{"formula": "Hf6NiIr5", "sg": "Immm", "xc": "r2SCAN", "bare intraband plasma frequency ħω_p [eV]": 4.49, "smallest principal value of unscreened ħω_p [eV]": 3.46, "lowest bulk plasmon energy [eV]": 16.16, "negative of the ratio of the real to the imaginary part of the permittivity at 633 nm": 0.06, "solar absorptance at zero transmittance [%]": 41, "visible light transmission (VLT) through a 10 nm film [%]": 36}
{"formula": "cubic InAuPtMg", "sg": "No. 216", "xc": "r2SCAN", "Fermi-level density of states g(E_F) in the presence of SOC [per eV per atom]": 0.29}
{"formula": "trigonal Ti3RhBa4O12", "sg": "No. 156", "xc": "HSE06", "highest Rh on-site moment magnitude within atom-centered spheres [μB]": 0.75, "highest O on-site moment magnitude within atom-centered spheres [μB]": 0.14}
{"formula": "monoclinic Pt4Ge3Si", "sg": "No. 6", "xc": "HSE06", "theoretical band-gap energy [eV]": 0.00}
{"formula": "orthorhombic UNiTlS3", "sg": "No. 63", "xc": "r2SCAN", "ΔH_f [eV atom⁻¹]": -1.17}
{"formula": "tetragonal barium squarate", "sg": "No. 140", "xc": "r2SCAN", "mean Bader charge on barium atoms [e]": 1.72, "mean Bader charge on carbon atoms [e]": 0.88, "mean Bader charge on oxygen atoms [e]": -1.31}
{"formula": "MgCd2ZnTe4", "sg": "I-4", "xc": "r²SCAN+rVV10", "average volume of magnesium atoms by Bader partitioning [Å^3]": 7.6, "average volume of cadmium atoms by Bader partitioning [Å^3]": 24.4, "average volume of zinc atoms by Bader partitioning [Å^3]": 17.1, "average volume of tellurium atoms by Bader partitioning [Å^3]": 46.7}
{"formula": "hexagonal In3AuLa3Ge2", "sg": "No. 189", "xc": "r2SCAN", "theoretical band-gap energy [eV]": 0.00}
{"formula": "monoclinic potassium ditungstate", "sg": "No. 14", "xc": "r2SCAN", "theoretical minimum direct energy gap [eV]": 3.47, "theoretical band gap with SOC [eV]": 2.84}
{"formula": "tetragonal SnHgCu2S4", "sg": "No. 121", "xc": "r2SCAN", "lightness in the CIE L*a*b* color space": 58, "CIELAB red-green coordinate a*": 0.00, "colour coordinate b*": 2, "C* (CIELAB color)": 2}
{"formula": "ZrPd3", "sg": "Pm-3m", "xc": "r2SCAN", "bulk modulus K [GPa]": 187}
{"formula": "rhombohedral Pb2AgLiF6", "sg": "No. 148", "xc": "r2SCAN", "distance between the nearest lithium and fluorine atoms [angstrom]": 2.01, "distance between the nearest lead and fluorine atoms [angstrom]": 2.37, "distance between the nearest silver and fluorine atoms [angstrom]": 2.43}